Calculated properties

Al2O3(0001) (α phase, clean surface), surface Al atom (bonded to 3 O, and to Cl of the adsorbate; 0.3 Å above the adsorbate-free surface's top heavy atom) beside intact adsorbed SiH3Cl, adsorbed at an areal density of 0.73/nm²
functional: r2SCAN ΔSCF on r2SCAN+rVV10 geometries
remark: its lab check passed, but had no case like this; partly dissociated, with a bond stretched by over 18%; its calibration, in a metal, may not carry over; at best metastable, as a reacted form is lower; a bond of the surface opens
Al 2p3/2 core-level binding energy (CLBE, from the surface's pre-adsorption vacuum level, aligned to one measured peak): 78.40 eV